Relaxed structures from a DFT study of these cases:
- the reaction Zr* + F* + Htfac(g) → Zr(tfac)* + HF(g) (tfac = trifluoroacetylacetonate) at the added Zr atom (originally bonded to 6 F) on β-ZrF4(100) with one added ZrF4 unit
- the reaction Zr(tfac)* + 3 F* → ZrF3(tfac)(g) (tfac = trifluoroacetylacetonate) at the added Zr atom (originally bonded to 6 F) on β-ZrF4(100) with one added ZrF4 unit
- the reaction Zr* + 4 F* → ZrF4(g) at the added Zr atom (originally bonded to 6 F) on β-ZrF4(100) with one added ZrF4 unit
- the reaction Zr* + 4 F* + Htfac(g) → ZrF3(tfac)(g) + HF(g) (tfac = trifluoroacetylacetonate) at the added Zr atom (originally bonded to 6 F) on β-ZrF4(100) with one added ZrF4 unit
- the etch reaction ZrF4(s) + Htfac(g) → ZrF3(tfac)(g) + HF(g) (tfac = trifluoroacetylacetonate) of bulk ZrF4 (C2/c)
- the added Zr atom (originally bonded to 6 F) carrying 1 tfac (the surface has 1 F fewer; tfac = trifluoroacetylacetonate) on β-ZrF4(100) with one added ZrF4 unit

They can include metastable forms and reference structures, such as a clean host or a free molecule. Learned potentials proposed many of the starting structures, and made any amorphous part.

A slab (C5F134H4O2Zr33), relaxed in r2SCAN+rVV10 with the first 54 atoms held:
178
Lattice="12.5928 0 0 3.1541 12.1914 0 0 0 35" pbc="T T F"
F 8.293 0.229 6.013
F 3.203 1.425 6
F 3.574 6.325 6.014
F 11.076 7.521 6
F 10.513 4.226 6.604
F 6.764 6.041 6.618
F 5.794 10.322 6.604
F 14.638 12.137 6.617
F 1.495 4.386 6.896
F 9.369 10.482 6.896
F 5.878 0.895 7.079
F 13.751 6.991 7.079
F 4.005 3.724 7.285
F 11.879 9.819 7.285
Zr 4.113 1.719 7.613
Zr 2.83 5.574 7.57
Zr 11.987 7.815 7.613
Zr 10.704 11.67 7.57
F 10.845 2.102 8.087
F 6.126 8.197 8.088
F 8.74 5.354 8.188
F 4.021 11.45 8.188
F 11.486 5.972 8.32
F 6.767 12.068 8.32
F 4.787 5.819 8.4
F 12.66 11.915 8.4
Zr 11.532 0.152 8.48
Zr 10.416 4.125 8.471
Zr 6.812 6.248 8.48
Zr 5.697 10.221 8.471
F 7.436 0.999 9.049
F 2.662 2.151 9
F 2.717 7.094 9.049
F 10.536 8.247 9.001
F 0.376 1.393 9.327
F 5.309 2.244 9.284
F 8.855 3.015 9.265
F 12.305 3.808 9.312
F 6.688 4.335 9.289
F 8.249 7.488 9.327
F 13.182 8.34 9.285
F 4.135 9.111 9.265
F 7.586 9.904 9.312
F 14.561 10.431 9.289
F 2.225 4.56 9.396
F 10.1 10.656 9.396
F 10.72 0.757 10.428
Zr 7.088 2.545 10.386
Zr 1.327 2.974 10.4
F 10.132 5.055 10.414
F 6.001 6.853 10.428
Zr 2.369 8.641 10.386
Zr 9.201 9.069 10.4
F 5.413 11.15 10.414
F 14.063 7.057 11.434
F 11.016 9.437 11.421
F 6.196 0.979 11.457
F 1.841 1.195 11.456
F 8.642 1.626 11.485
F 3.1 3.36 11.486
F 5.618 3.499 11.547
F 8.037 4.028 11.469
F 9.709 7.301 11.453
F 3.923 7.739 11.51
F 3.32 10.14 11.475
F 8.675 10.737 11.538
F 12.288 2.456 11.566
F 13.412 4.635 11.559
F 7.549 8.558 11.553
F 13.514 9.581 11.568
Zr 9.383 5.384 12.334
F 7.491 6.171 12.31
Zr 4.67 11.486 12.349
F 12.227 0.097 12.351
Zr 10.608 1.467 12.364
F 10.303 3.485 12.371
Zr 5.89 7.559 12.369
F 5.581 9.594 12.416
F 5.087 5.702 12.811
F 11.393 5.687 12.762
F 6.675 11.809 12.767
F 13.002 11.783 12.778
F 10.595 11.335 12.998
Zr 12.154 9.926 13.127
F 4.626 1.794 13.187
Zr 4.302 3.807 13.168
F 2.684 5.179 13.202
Zr 13.394 5.995 13.177
F 12.453 7.897 13.184
Zr 8.693 12.09 13.17
F 9.371 6.725 13.945
F 2.222 7.435 13.858
F 10.44 9.022 13.863
F 1.494 0.613 13.989
F 9.288 1.797 13.971
F 2.617 2.8 13.971
F 6.264 3.63 14.039
F 13.052 4.033 14.044
F 8.662 4.327 14.018
F 4.636 7.946 14.049
F 7.135 7.894 14.031
F 8.351 10.2 14.022
F 6.906 1.219 14.066
F 11.796 1.844 14.086
F 14.004 9.766 14.133
F 3.881 10.409 14.069
F 4.877 0.222 15.147
Zr 0.973 2.307 15.127
Zr 7.846 2.75 15.149
F 4.177 4.455 15.12
F 12.829 6.276 15.107
Zr 8.886 8.4 15.089
Zr 3.057 8.804 15.117
F 11.888 10.826 15.089
F 10.711 7.665 15.891
F 9.628 3.128 16.145
F 3.531 6.945 16.113
F 0.208 0.679 16.244
F 2.647 1.426 16.213
F 1.923 3.806 16.226
F 14.01 8.215 16.205
F 7.3 9.185 16.175
F 9.703 9.985 16.235
F 8.266 0.935 16.254
F 6.094 2.309 16.287
F 7.493 4.359 16.428
F 8.314 6.906 16.397
F 15.037 10.42 16.436
F 12.169 3.067 16.494
F 4.643 9.213 16.461
Zr 3.351 5.107 17.04
Zr 11.169 11.185 17.016
Zr 4.531 1.19 17.052
F 5.415 5.456 17.13
Zr 12.384 7.236 17.146
F 12.133 9.403 17.148
F 6.825 11.481 17.219
F 11.468 5.409 17.256
F 14.063 5.907 17.32
F 6.274 0.034 17.439
F 4.043 3.171 17.473
F 13.078 11.774 17.658
F 6.17 7.616 17.935
Zr 6.124 9.685 17.887
Zr 15.163 11.822 17.896
Zr 10.714 3.508 17.981
Zr 7.302 5.814 17.953
F 4.494 11.206 18.068
F 9.186 4.934 18.234
F 10.694 7.651 18.39
F 11.754 1.531 18.464
F 8.055 9.598 18.617
F 9.339 2.367 18.669
F 13.191 7.669 18.822
F 10.552 10.423 18.812
F 4.37 1.075 18.927
F 3.479 5.375 18.899
F 8.244 7.17 19.194
F 6.696 4.809 19.418
F 11.667 4.036 19.536
F 14.898 10.987 19.568
F 5.578 9.501 19.682
Zr 9.613 8.683 19.882
H 14.303 8.716 20.835
O 11.48 9 20.776
O 9.811 7.005 21.109
F 8.728 9.664 21.233
C 12.337 8.293 21.404
F 9.653 4.387 21.525
C 10.806 6.447 21.681
C 13.651 8.919 21.691
C 12.065 6.976 21.823
H 13.549 9.999 21.772
C 10.453 5.1 22.319
H 12.831 6.408 22.327
F 11.54 4.374 22.595
H 14.115 8.498 22.58
F 9.798 5.32 23.473

A slab (C5F134H4O2Zr33), relaxed in r2SCAN+rVV10 with the first 54 atoms held:
178
Lattice="12.5928 0 0 3.1541 12.1914 0 0 0 35" pbc="T T F"
F 8.293 0.229 6.013
F 3.203 1.425 6
F 3.574 6.325 6.014
F 11.076 7.521 6
F 10.513 4.226 6.604
F 6.764 6.041 6.618
F 5.794 10.322 6.604
F 14.638 12.137 6.617
F 1.495 4.386 6.896
F 9.369 10.482 6.896
F 5.878 0.895 7.079
F 13.751 6.991 7.079
F 4.005 3.724 7.285
F 11.879 9.819 7.285
Zr 4.113 1.719 7.613
Zr 2.83 5.574 7.57
Zr 11.987 7.815 7.613
Zr 10.704 11.67 7.57
F 10.845 2.102 8.087
F 6.126 8.197 8.088
F 8.74 5.354 8.188
F 4.021 11.45 8.188
F 11.486 5.972 8.32
F 6.767 12.068 8.32
F 4.787 5.819 8.4
F 12.66 11.915 8.4
Zr 11.532 0.152 8.48
Zr 10.416 4.125 8.471
Zr 6.812 6.248 8.48
Zr 5.697 10.221 8.471
F 7.436 0.999 9.049
F 2.662 2.151 9
F 2.717 7.094 9.049
F 10.536 8.247 9.001
F 0.376 1.393 9.327
F 5.309 2.244 9.284
F 8.855 3.015 9.265
F 12.305 3.808 9.312
F 6.688 4.335 9.289
F 8.249 7.488 9.327
F 13.182 8.34 9.285
F 4.135 9.111 9.265
F 7.586 9.904 9.312
F 14.561 10.431 9.289
F 2.225 4.56 9.396
F 10.1 10.656 9.396
F 10.72 0.757 10.428
Zr 7.088 2.545 10.386
Zr 1.327 2.974 10.4
F 10.132 5.055 10.414
F 6.001 6.853 10.428
Zr 2.369 8.641 10.386
Zr 9.201 9.069 10.4
F 5.413 11.15 10.414
F 14.079 7.049 11.435
F 9.706 7.293 11.439
F 10.997 9.419 11.445
F 6.191 0.982 11.462
F 1.842 1.196 11.458
F 8.639 1.627 11.483
F 3.102 3.364 11.487
F 5.613 3.495 11.543
F 8.033 4.033 11.469
F 3.928 7.745 11.511
F 3.318 10.144 11.475
F 8.66 10.742 11.527
F 12.287 2.457 11.563
F 13.418 4.63 11.573
F 7.552 8.555 11.555
F 13.514 9.584 11.563
Zr 9.384 5.388 12.332
F 7.488 6.174 12.327
F 12.228 0.1 12.356
Zr 10.608 1.469 12.36
F 10.297 3.484 12.365
Zr 5.893 7.56 12.372
F 5.582 9.595 12.415
Zr 4.669 11.485 12.35
F 5.083 5.701 12.811
F 11.394 5.679 12.766
F 6.674 11.806 12.777
F 13.002 11.785 12.757
F 10.588 11.315 12.976
F 12.458 7.892 13.142
Zr 12.163 9.93 13.132
F 4.629 1.793 13.21
Zr 4.301 3.806 13.168
F 2.683 5.182 13.224
Zr 13.391 6.002 13.189
Zr 8.695 12.081 13.169
F 9.388 6.761 13.918
F 2.215 7.441 13.866
F 1.49 0.61 13.992
F 9.291 1.799 13.965
F 2.599 2.8 13.956
F 6.282 3.629 14.014
F 8.669 4.349 14.024
F 4.637 7.944 14.048
F 7.126 7.918 14.04
F 10.521 9.019 13.977
F 8.379 10.167 14.009
F 6.916 1.197 14.066
F 11.8 1.861 14.08
F 13.049 4.06 14.074
F 3.881 10.403 14.07
F 13.991 9.755 14.155
F 11.906 10.926 15.047
F 4.875 0.183 15.142
Zr 0.972 2.311 15.124
Zr 7.845 2.754 15.136
F 4.191 4.422 15.127
F 12.791 6.326 15.119
Zr 8.885 8.388 15.111
Zr 3.07 8.796 15.127
F 10.607 7.593 16.015
F 9.636 3.16 16.117
F 3.544 6.916 16.088
F 0.2 0.698 16.239
F 2.651 1.416 16.202
F 6.062 2.288 16.234
F 1.93 3.796 16.235
F 14.061 8.202 16.245
F 9.71 10.003 16.229
F 8.272 0.983 16.27
F 8.201 6.825 16.295
F 7.351 9.159 16.27
F 15.072 10.42 16.43
F 12.172 3.096 16.496
F 7.45 4.302 16.452
F 4.665 9.179 16.484
Zr 4.529 1.178 17.041
Zr 3.353 5.1 17.047
F 12.141 9.403 17.008
Zr 11.185 11.213 16.975
F 5.408 5.494 17.137
Zr 12.4 7.265 17.184
F 6.838 11.459 17.219
F 14.068 5.91 17.328
F 6.281 0.041 17.429
F 11.494 5.44 17.407
F 4.056 3.163 17.475
F 13.101 11.768 17.622
Zr 7.304 5.802 17.943
Zr 6.107 9.693 17.927
Zr 15.168 11.821 17.899
Zr 10.708 3.48 17.973
F 6.196 7.635 18.05
F 4.509 11.217 18.036
F 9.16 4.858 18.214
F 11.785 1.534 18.465
F 10.757 7.823 18.493
F 9.342 2.29 18.601
F 13.226 7.738 18.821
F 8.053 9.687 18.757
F 10.663 10.457 18.767
F 4.368 1.06 18.918
F 3.476 5.343 18.907
F 8.393 7.103 19.055
F 6.699 4.861 19.46
F 11.505 3.947 19.634
F 14.924 11.002 19.571
F 5.548 9.597 19.719
Zr 9.595 8.775 19.904
O 10.281 7.149 21.03
O 7.964 8.516 21.193
F 10.342 9.887 21.236
F 5.365 7.19 21.311
C 9.735 6.316 21.822
H 11.585 5.268 21.937
C 7.61 7.508 21.888
H 10.135 4.251 22.082
C 8.385 6.418 22.215
C 10.582 5.212 22.348
C 6.147 7.557 22.338
F 5.8 8.786 22.716
H 7.967 5.648 22.845
H 10.612 5.258 23.439
F 5.906 6.72 23.358

A slab (C5F134H4O2Zr33), relaxed in r2SCAN+rVV10 with the first 54 atoms held:
178
Lattice="12.5928 0 0 3.1541 12.1914 0 0 0 35" pbc="T T F"
F 8.293 0.229 6.013
F 3.203 1.425 6
F 3.574 6.325 6.014
F 11.076 7.521 6
F 10.513 4.226 6.604
F 6.764 6.041 6.618
F 5.794 10.322 6.604
F 14.638 12.137 6.617
F 1.495 4.386 6.896
F 9.369 10.482 6.896
F 5.878 0.895 7.079
F 13.751 6.991 7.079
F 4.005 3.724 7.285
F 11.879 9.819 7.285
Zr 4.113 1.719 7.613
Zr 2.83 5.574 7.57
Zr 11.987 7.815 7.613
Zr 10.704 11.67 7.57
F 10.845 2.102 8.087
F 6.126 8.197 8.088
F 8.74 5.354 8.188
F 4.021 11.45 8.188
F 11.486 5.972 8.32
F 6.767 12.068 8.32
F 4.787 5.819 8.4
F 12.66 11.915 8.4
Zr 11.532 0.152 8.48
Zr 10.416 4.125 8.471
Zr 6.812 6.248 8.48
Zr 5.697 10.221 8.471
F 7.436 0.999 9.049
F 2.662 2.151 9
F 2.717 7.094 9.049
F 10.536 8.247 9.001
F 0.376 1.393 9.327
F 5.309 2.244 9.284
F 8.855 3.015 9.265
F 12.305 3.808 9.312
F 6.688 4.335 9.289
F 8.249 7.488 9.327
F 13.182 8.34 9.285
F 4.135 9.111 9.265
F 7.586 9.904 9.312
F 14.561 10.431 9.289
F 2.225 4.56 9.396
F 10.1 10.656 9.396
F 10.72 0.757 10.428
Zr 7.088 2.545 10.386
Zr 1.327 2.974 10.4
F 10.132 5.055 10.414
F 6.001 6.853 10.428
Zr 2.369 8.641 10.386
Zr 9.201 9.069 10.4
F 5.413 11.15 10.414
F 6.211 0.952 11.428
F 1.826 1.186 11.442
F 14.065 7.05 11.44
F 8.641 1.645 11.489
F 3.085 3.334 11.504
F 8.03 4.054 11.464
F 13.382 4.648 11.523
F 9.696 7.288 11.453
F 3.913 7.736 11.501
F 10.98 9.447 11.471
F 3.309 10.149 11.472
F 8.677 10.74 11.539
F 12.281 2.457 11.564
F 5.63 3.486 11.563
F 7.553 8.557 11.552
F 13.503 9.555 11.563
Zr 4.663 11.488 12.344
F 12.211 0.092 12.384
Zr 10.602 1.463 12.373
F 10.293 3.488 12.395
Zr 9.376 5.384 12.356
F 7.485 6.187 12.374
Zr 5.89 7.56 12.357
F 5.563 9.581 12.383
F 12.966 11.775 12.743
F 5.083 5.694 12.756
F 11.391 5.693 12.758
F 6.664 11.787 12.762
F 4.596 1.79 13.113
F 2.683 5.153 13.122
Zr 13.397 5.974 13.141
F 10.562 11.298 13.128
Zr 4.312 3.818 13.183
F 12.497 7.889 13.226
Zr 12.162 9.919 13.178
Zr 8.682 12.099 13.151
F 2.218 7.323 13.936
F 10.459 8.934 13.911
F 1.514 0.671 13.953
F 6.882 1.294 13.959
F 9.288 1.769 13.985
F 13.099 4.016 13.998
F 8.628 4.301 14.045
F 9.383 6.735 13.964
F 4.601 7.885 14.004
F 7.088 7.991 14.046
F 14.139 9.751 14.042
F 8.305 10.185 14.013
F 11.798 1.879 14.076
F 2.704 2.833 14.093
F 6.205 3.655 14.114
F 3.947 10.422 14.069
F 4.852 0.249 15.099
Zr 0.976 2.316 15.13
F 4.158 4.644 15.115
F 12.749 6.212 15.091
Zr 8.846 8.454 15.092
Zr 3.078 8.789 15.075
F 12.021 10.621 15.097
Zr 7.823 2.697 15.17
F 12.759 0.65 16.148
F 8.058 6.744 16.1
F 13.928 8.224 16.119
F 9.747 10.071 16.096
F 8.127 0.842 16.177
F 9.608 3.04 16.172
F 1.89 3.918 16.243
F 3.543 7.032 16.249
F 10.504 7.644 16.184
F 4.838 9.204 16.218
F 2.57 1.452 16.258
F 6.052 2.244 16.277
F 12.189 3.054 16.487
F 7.476 4.247 16.544
F 7.475 9.139 16.455
F 2.651 10.228 16.527
Zr 4.484 1.122 17.046
Zr 12.361 7.187 17.011
F 6.733 11.43 17.048
F 13.286 11.785 17.008
Zr 3.369 5.123 17.058
F 11.368 5.377 17.116
F 5.452 5.455 17.249
Zr 11.179 11.165 17.176
F 12.132 9.319 17.322
F 4.039 3.167 17.399
F 14.079 6.049 17.44
F 9.308 12.152 17.509
Zr 7.414 5.9 17.85
Zr 15.112 11.836 17.818
Zr 5.93 9.71 17.866
Zr 10.727 3.493 17.976
F 6.253 7.638 18.025
F 4.495 11.334 18.048
F 9.178 4.933 18.278
F 11.734 1.534 18.438
F 8.697 7.401 18.565
F 10.09 9.829 18.645
F 9.345 2.424 18.739
F 4.099 0.991 18.89
F 3.486 5.309 18.941
F 12.131 7.238 18.875
F 11.63 11.822 18.884
F 7.464 9.919 19.14
F 4.806 9.22 19.337
F 14.696 10.946 19.424
F 11.731 4.046 19.476
O 6.832 5.397 19.712
F 5.29 3.299 19.85
Zr 9.114 8.858 20.124
C 6.012 5.384 20.702
O 7.437 7.843 20.892
C 5.412 3.999 20.975
F 10.371 7.742 20.978
F 9.037 10.246 21.414
C 5.7 6.424 21.533
C 6.37 7.676 21.545
F 4.223 4.07 21.573
F 6.249 3.331 21.787
H 4.939 9.18 21.835
H 4.897 6.272 22.24
C 5.822 8.795 22.355
H 6.552 9.595 22.458
H 5.488 8.442 23.332

A slab (C5F134H4O2Zr33), relaxed in r2SCAN+rVV10 with the first 54 atoms held:
178
Lattice="12.5928 0 0 3.1541 12.1914 0 0 0 35" pbc="T T F"
F 8.293 0.229 6.013
F 3.203 1.425 6
F 3.574 6.325 6.014
F 11.076 7.521 6
F 10.513 4.226 6.604
F 6.764 6.041 6.618
F 5.794 10.322 6.604
F 14.638 12.137 6.617
F 1.495 4.386 6.896
F 9.369 10.482 6.896
F 5.878 0.895 7.079
F 13.751 6.991 7.079
F 4.005 3.724 7.285
F 11.879 9.819 7.285
Zr 4.113 1.719 7.613
Zr 2.83 5.574 7.57
Zr 11.987 7.815 7.613
Zr 10.704 11.67 7.57
F 10.845 2.102 8.087
F 6.126 8.197 8.088
F 8.74 5.354 8.188
F 4.021 11.45 8.188
F 11.486 5.972 8.32
F 6.767 12.068 8.32
F 4.787 5.819 8.4
F 12.66 11.915 8.4
Zr 11.532 0.152 8.48
Zr 10.416 4.125 8.471
Zr 6.812 6.248 8.48
Zr 5.697 10.221 8.471
F 7.436 0.999 9.049
F 2.662 2.151 9
F 2.717 7.094 9.049
F 10.536 8.247 9.001
F 0.376 1.393 9.327
F 5.309 2.244 9.284
F 8.855 3.015 9.265
F 12.305 3.808 9.312
F 6.688 4.335 9.289
F 8.249 7.488 9.327
F 13.182 8.34 9.285
F 4.135 9.111 9.265
F 7.586 9.904 9.312
F 14.561 10.431 9.289
F 2.225 4.56 9.396
F 10.1 10.656 9.396
F 10.72 0.757 10.428
Zr 7.088 2.545 10.386
Zr 1.327 2.974 10.4
F 10.132 5.055 10.414
F 6.001 6.853 10.428
Zr 2.369 8.641 10.386
Zr 9.201 9.069 10.4
F 5.413 11.15 10.414
F 6.208 0.956 11.434
F 1.81 1.181 11.44
F 11.001 9.469 11.443
F 8.641 1.64 11.489
F 3.08 3.317 11.508
F 8.032 4.046 11.468
F 13.379 4.65 11.532
F 14.071 7.057 11.455
F 9.709 7.296 11.451
F 3.915 7.737 11.507
F 3.309 10.147 11.476
F 8.694 10.747 11.526
F 12.278 2.455 11.556
F 5.625 3.491 11.559
F 7.558 8.558 11.565
F 13.5 9.561 11.551
Zr 4.661 11.485 12.347
F 12.205 0.087 12.396
Zr 10.602 1.463 12.366
F 10.298 3.488 12.385
Zr 9.382 5.384 12.352
F 7.494 6.187 12.35
Zr 5.888 7.558 12.36
F 5.566 9.579 12.392
F 6.662 11.806 12.718
F 12.96 11.773 12.743
F 5.092 5.699 12.769
F 11.398 5.697 12.768
F 4.589 1.794 13.124
F 2.689 5.157 13.085
Zr 4.309 3.82 13.185
Zr 13.406 5.98 13.157
F 12.512 7.892 13.232
Zr 12.168 9.912 13.16
F 10.56 11.29 13.17
Zr 8.671 12.09 13.152
F 10.435 8.921 13.814
F 6.867 1.294 13.949
F 8.231 10.153 13.933
F 1.522 0.678 13.951
F 9.297 1.768 13.982
F 13.113 4.051 14.027
F 8.642 4.289 14.039
F 9.378 6.722 13.96
F 2.227 7.291 13.993
F 4.599 7.898 14.027
F 14.178 9.726 14.008
F 11.812 1.904 14.055
F 2.697 2.842 14.117
F 6.202 3.662 14.101
F 7.072 7.93 14.07
F 3.976 10.43 14.094
F 4.79 0.223 15.084
Zr 0.975 2.312 15.13
F 4.124 4.653 15.104
F 12.708 6.257 15.125
Zr 8.838 8.465 15.052
Zr 3.096 8.805 15.113
F 12.106 10.587 15.112
Zr 7.817 2.692 15.151
F 9.79 10.222 15.832
F 12.719 0.653 16.119
F 8.118 0.807 16.123
F 10.587 7.787 16.09
F 13.909 8.236 16.116
F 9.559 2.989 16.231
F 8.215 6.803 16.191
F 2.537 1.443 16.286
F 6.051 2.236 16.252
F 1.845 3.953 16.284
F 3.491 7.035 16.302
F 4.821 9.215 16.323
F 12.145 3.088 16.423
F 7.534 9.2 16.428
F 7.443 4.279 16.457
F 15.19 10.277 16.512
Zr 4.481 1.129 17.045
Zr 12.332 7.223 17.011
Zr 3.346 5.122 17.085
F 11.347 5.429 17.105
Zr 11.156 11.134 17.081
F 5.395 5.418 17.235
F 6.74 11.439 17.212
F 13.234 11.841 17.18
F 4.031 3.169 17.365
F 12.246 9.372 17.378
F 9.273 12.12 17.402
F 13.97 6.135 17.575
Zr 15.151 11.854 17.849
Zr 7.375 5.817 17.876
F 6.268 7.579 17.927
Zr 10.783 3.489 17.97
Zr 6.035 9.647 17.975
F 4.475 11.28 18.117
F 9.988 9.776 18.219
F 9.165 4.774 18.252
F 11.988 1.575 18.425
F 9.618 2.225 18.806
F 8.647 7.231 18.762
F 11.425 7.441 18.768
F 4.216 1.087 18.911
F 3.374 5.227 18.958
O 11.34 11.905 18.953
F 7.008 2.066 19.073
F 7.614 9.57 19.177
F 11.824 4.123 19.412
F 4.858 9.163 19.381
F 14.596 11.066 19.481
F 6.814 5.185 19.557
Zr 9.725 8.623 19.952
C 8.032 0.174 20.127
C 7.317 1.538 20.266
O 11.553 9.538 20.469
F 6.172 1.343 20.933
F 8.042 2.417 20.956
F 9.972 7.126 21.092
F 9.02 9.711 21.336
C 11.571 11.739 21.291
C 11.868 10.364 21.388
H 8.432 0.137 22.197
H 13.464 9.359 22.303
C 12.514 9.808 22.605
H 11.897 9 23.004
H 12.696 10.562 23.365
